Computed values

crystal, case, theory, remark, result
MoOCl3(ads) → MoOCl2(ads) + Cl(ads) on the Mo(321) surface, -, harmonic transition-state theory on RPBE//rev-vdW-DF2, "it probably has a faster way to split; no saddle, as the path falls straight to the products", "log10 of the forward rate constant in s⁻¹ at 200 °C 11.5; log10 of the forward rate constant in s⁻¹ at 300 °C 11.7; log10 of the reverse rate constant in s⁻¹ at 300 °C, per site at unit coverages 3.6"
N2H4* dissociation to NH2NH* and H* on the Ir(111) surface with 1.2 preadsorbed EtCp ligands per nm², 1.61 nm² cell, harmonic transition-state theory on RPBE//rev-vdW-DF2, -, "log10 of the forward rate constant in s⁻¹ at 200 °C 3.8; log10 of the forward rate constant in s⁻¹ at 300 °C 5.2; log10 of the forward rate constant in s⁻¹ at 400 °C 6.2; log10 of the reverse rate constant in s⁻¹ at 300 °C, per site at unit coverages 6.7"
reaction Ru(dmbd)(CO)3* → Ru(dmbd)(CO)2* + CO* on Ru(0001) precovered with 10.1 H per nm², "1.59 nm² cell, dmbd: 2,3-dimethylbutadiene", harmonic transition-state theory on RPBE//rev-vdW-DF2, "a ligand is bound by another atom than usual; the search may have missed a lower arrangement of the layer; may be too fast, as any rise to the separated fragments isn't counted", log10 of the forward rate constant in s⁻¹ at 200 °C 13.0; log10 of the forward rate constant in s⁻¹ at 300 °C 13.1; log10 of the forward rate constant in s⁻¹ at 400 °C 13.1
"reaction Cu(dmap)2* → Cu(CH3N(CH3)CH2C(CH3)O)(dmap)* + H* on Al-terminated θ-CuAl2(001) precovered with 2.7 C2H5 per nm², dmap being 1-dimethylamino-2-propoxide", "1.83 nm² cell, dmap: 1-dimethylamino-2-propoxide", harmonic transition-state theory on optB88-vdW//rev-vdW-DF2, "the same calculation in rev-vdW-DF2 missed its lab check on clean surfaces' barriers; the surface itself rearranges; an adsorbed state may be short-lived; may be too fast, as any rise to the separated fragments isn't counted; further bonds break past the saddle", log10 of the forward rate constant in s⁻¹ at 200 °C -0.9; log10 of the forward rate constant in s⁻¹ at 300 °C 1.7; log10 of the forward rate constant in s⁻¹ at 400 °C 3.5
fragmentation of adsorbed Ni(CO)2 into Ni(CO) and CO adspecies on Al-terminated NiAl(100), -, harmonic transition-state theory on rev-vdW-DF2, this method missed its lab check on barriers, "log10 of the forward rate constant in s⁻¹ at 200 °C 5.2; log10 of the forward rate constant in s⁻¹ at 300 °C 6.6; log10 of the forward rate constant in s⁻¹ at 400 °C 7.5; log10 of the reverse rate constant in s⁻¹ at 300 °C, per site at unit coverages 5.1"
RhCl(PF3)2* → RhCl(PF3)* + PF3* on CO-precovered Rh(211) (7.3 CO/nm²), 1.78 nm² cell, harmonic transition-state theory on r²SCAN+rVV10//rev-vdW-DF2, "the same calculation in rev-vdW-DF2 missed its lab check on clean surfaces' barriers; it may split as it lands; the slab's lower magnetic state isn't used; may be too fast, as any rise to the separated fragments isn't counted", log10 of the forward rate constant in s⁻¹ at 200 °C 11.6; log10 of the forward rate constant in s⁻¹ at 300 °C 11.7; log10 of the forward rate constant in s⁻¹ at 400 °C 11.8
splitting of CH3NH2* into CH3* + NH2* on the mixed aluminum/ruthenium-terminated RuAl(110) surface, -, harmonic transition-state theory on r²SCAN+rVV10//rev-vdW-DF2, the same calculation in rev-vdW-DF2 missed its lab check on barriers; the slab's lower magnetic state isn't used, "log10 of the forward rate constant in s⁻¹ at 200 °C -8.3; log10 of the forward rate constant in s⁻¹ at 300 °C -4.6; log10 of the forward rate constant in s⁻¹ at 400 °C -2.0; log10 of the reverse rate constant in s⁻¹ at 300 °C, per site at unit coverages -8.4; reactive sticking coefficient at 300 °C (log10) -10.0"
reaction Co(iPr-dad)2* → Co(iPr-dad)* + iPr-dad* on Si-terminated CoSi2(111) precovered with 5.4 Cl per nm², "1.49 nm² cell, iPr-dad: 1,4-diisopropyl-1,4-diazabutadiene", harmonic transition-state theory on RPBE//rev-vdW-DF2, "DFT didn't follow the whole path; may be too fast, as any rise to the separated fragments isn't counted; the reactant is unbound in this method, so this means little", log10 of the forward rate constant in s⁻¹ at 200 °C -6.1; log10 of the forward rate constant in s⁻¹ at 300 °C -2.7; log10 of the forward rate constant in s⁻¹ at 400 °C -0.2
splitting of chemisorbed SiBrI into adsorbed SiBr and an iodine adatom on Si-terminated C54-type TiSi2(111), -, harmonic transition-state theory on r²SCAN+rVV10//rev-vdW-DF2, "the same calculation in rev-vdW-DF2 missed its lab check on barriers; no saddle, as the path falls straight to the products", "log10 of the forward rate constant in s⁻¹ at 200 °C 9.8; log10 of the forward rate constant in s⁻¹ at 300 °C 10.3; log10 of the forward rate constant in s⁻¹ at 400 °C 10.6; log10 of the reverse rate constant in s⁻¹ at 300 °C, per site at unit coverages 9.3"
reaction HfCpCl2* → HfCpCl* + Cl* on Hf/N-terminated HfN(100), -, harmonic transition-state theory on r²SCAN+rVV10//rev-vdW-DF2, the same calculation in rev-vdW-DF2 missed its lab check on barriers, "log10 of the forward rate constant in s⁻¹ at 200 °C 7.6; log10 of the forward rate constant in s⁻¹ at 300 °C 8.4; log10 of the forward rate constant in s⁻¹ at 400 °C 9.0; log10 of the reverse rate constant in s⁻¹ at 300 °C, per site at unit coverages 7.4"
the reaction SiH2I2* → SiHI2* + H* on Si/Ti-terminated Ti5Si3(0001), -, harmonic transition-state theory on r²SCAN+rVV10//rev-vdW-DF2, "the same calculation in rev-vdW-DF2 missed its lab check on barriers; run without spin, with rev-vdW-DF2's change with spin added; the program warned about an electronic state; an adsorbate has partly split; the barrier may be too low, as DFT didn't follow the whole path; it probably has a faster way to split", log10 of the forward rate constant in s⁻¹ at 200 °C 8.5; log10 of the forward rate constant in s⁻¹ at 300 °C 9.3; log10 of the forward rate constant in s⁻¹ at 400 °C 9.8
reaction MoF5* + SiI3* → MoF4* + SiFI3* on Si-terminated hexagonal MoSi2(10-11), -, harmonic transition-state theory on r²SCAN+rVV10//rev-vdW-DF2, "the same calculation in rev-vdW-DF2 missed its lab check on barriers; the surface itself rearranges; an adsorbate has partly split; the path's real top is probably higher; only an estimate, as no saddle converged", "lg(kf/s⁻¹) at 200 °C, site-normalised, unit coverages -11.2; lg(kf/s⁻¹) at 300 °C, site-normalised, unit coverages -6.8; lg(kf/s⁻¹) at 400 °C, site-normalised, unit coverages -3.7"
reaction SiH3Cl* → SiH3* + Cl* on Si-terminated TaSi2(10-12) precovered with 9.2 Cl per nm², 1.53 nm² cell, harmonic transition-state theory on RPBE//rev-vdW-DF2, "the surface itself rearranges; the layer rearranges into a lower form than its reference; the layer has a lower arrangement that the search missed; the barrier may be too high, as the path starts above the reactants' lowest state; counts from the reactant's rearranged layer; the top may be too high, as its layer is in a higher form than the reactant's; may include a further rebuilding of the surface; the layer is metastable; the reactant is unbound in this method, so this means little", log10 of the forward rate constant in s⁻¹ at 200 °C -32.5; log10 of the forward rate constant in s⁻¹ at 300 °C -25.0; log10 of the forward rate constant in s⁻¹ at 400 °C -19.7
surface reaction CH2C(O)CCHCHC* + O* ⟶ CHC(O)CCHCHC* + OH* on the Pt(111) slab, -, harmonic transition-state theory on rev-vdW-DF2, this method missed its lab check on barriers, "lg(kf/s⁻¹) at 200 °C, site-normalised, unit coverages 1.0; lg(kf/s⁻¹) at 300 °C, site-normalised, unit coverages 3.1; lg(kf/s⁻¹) at 400 °C, site-normalised, unit coverages 4.6; log10 of the reverse rate constant in s⁻¹ at 300 °C, per site at unit coverages 2.6"
decomposition of adsorbed WF6 to adsorbed WF5 and adsorbed F on silicon-terminated tetragonal WSi2(112) with 14.5 preadsorbed fluorine atoms per square nanometer, 1.24 nm² cell, harmonic transition-state theory on RPBE//rev-vdW-DF2, "the surface itself rearranges; the layer rearranges into a lower form than its reference; the barrier may be too high, as the path starts above the reactants' lowest state; counts from the reactant's rearranged layer; the top may be too high, as its layer is in a higher form than the reactant's; may include a further rebuilding of the surface; no saddle, and the path may rise further; may be too fast, as any rise to the separated fragments isn't counted; the reactant is unbound in this method, so this means little", log10 of the forward rate constant in s⁻¹ at 200 °C 1.6; log10 of the forward rate constant in s⁻¹ at 300 °C 3.6; log10 of the forward rate constant in s⁻¹ at 400 °C 5.1
reaction AlH2(Cp)* → AlH(Cp)* + H* on Al-terminated D023-ZrAl3(110), -, harmonic transition-state theory on r²SCAN+rVV10//rev-vdW-DF2, the same calculation in rev-vdW-DF2 missed its lab check on barriers, "log10 of the forward rate constant in s⁻¹ at 200 °C 9.5; log10 of the forward rate constant in s⁻¹ at 300 °C 10.2; log10 of the forward rate constant in s⁻¹ at 400 °C 10.8; log10 of the reverse rate constant in s⁻¹ at 300 °C, per site at unit coverages 11.6; reactive sticking coefficient at 300 °C (log10) 0.0"